Simulation summary

r²SCAN+rVV10 predicts that the reaction Si-O + H2 → Si-H + H-O of one molecule with one Si-O bond in densified amorphous SiO2 (at one 1.62 Å bond picked as typical, with the attacked Si bonded to 4 O, and the leaving O to 2 Si at an angle of 137° to the bond, with the molecule beside it, before it reacts) (remark: the glass is a bond-switching model) has a distance from the attacked Si to the leaving O of 1.62 Å, a distance from the attacked Si to the molecule's attacking H of 2.84 Å, a distance from the molecule's attacking H to the transferred H of 0.74 Å and a distance from the leaving O to the transferred H of 2.54 Å.
r²SCAN+rVV10 predicts that the reaction Si-O + HBr → Si-Br + H-O of one molecule with one Si-O bond in amorphous SiO2 with one OH group to six Si (modelled as Si36O75H6) (at one 1.64 Å bond picked for a low transition state, with the attacked Si bonded to 4 O, and the leaving O to 2 Si at an angle of 125° to the bond, with the molecule beside it, before it reacts) (remark: the glass is a bond-switching model) has a distance from the attacked Si to the leaving O of 1.64 Å, a distance from the attacked Si to the molecule's Br of 3.68 Å, a distance from the molecule's Br to the transferred H of 1.43 Å and a distance from the leaving O to the transferred H of 4.05 Å.
r²SCAN+rVV10 gives the reaction Si-O + CH3OH → Si-OCH3 + H-O of one molecule with one Si-O bond in amorphous phase of La2Si2O7 (product, representative 1.64 Å bond, attacked Si with 4 O neighbours, leaving O with 1 Si + 2 La neighbours at 95° and 118° to the bond) (remark: a learned potential made the glass; other bonds change too; the molecule splits at another bond first) a distance from the attacked Si to the leaving O of 3.27 Å, a distance from the attacked Si to the molecule's O of 1.72 Å, a distance from the molecule's O to the transferred H of 2.82 Å and a distance from the leaving O to the transferred H of 0.98 Å.
r²SCAN+rVV10 predicts that the reaction Si-O + H2S → Si-SH + H-O of one molecule with one Si-O bond in amorphous organosilicate dielectric (SiCOH) containing one -CH3 group per silicon atom (simulated as Si22C22O33H66) (TS, one typical site with d(Si–O) = 1.63 Å and ∠Si–O–Si = 133° before reaction, attacked Si bound to 3 O + 1 C, leaving O to 2 Si) (remark: the glass is a bond-switching model) has a distance from the attacked Si to the leaving O of 1.97 Å, a distance from the attacked Si to the molecule's S of 2.39 Å, a distance from the molecule's S to the transferred H of 2.00 Å and a distance from the leaving O to the transferred H of 1.01 Å.